Simulation summary

Task: estimate the r2SCAN meta-GGA result for cubic silver tantalate.
Answer: ΔEf -2.21 eV per atom

Q: What does r2SCAN+rVV10 give for LaBi3Te6 (space group P21/m)?
A: The ΔEf is -0.65 eV per atom.

Q: What does HSE06 hybrid DFT give for Al(IO3)3 (space group P63)?
A: The ΔEf is -0.72 eV per atom.

Task: estimate the HSE06+D3 result for SmI3·9H2O (space group Pmmn).
Answer: ΔEf -1.19 eV per atom

Q: What does r2SCAN+U give for Sr2CaCu6(BO3)6 (space group C2)?
A: The ΔEf is -2.18 eV per atom.

Q: What does r2SCAN+rVV10 give for the cesium tin phosphide Cs2SnP2 (space group Ibam)?
A: The ΔEf is -0.53 eV per atom.

Task: estimate the HSE06+D3 result for LaOI (space group P4/nmm).
Answer: ΔEf -3.02 eV per atom

Task: estimate the r2SCAN+rVV10 result for AlSiSe3 (space group P-31m).
Answer: ΔEf -0.72 eV per atom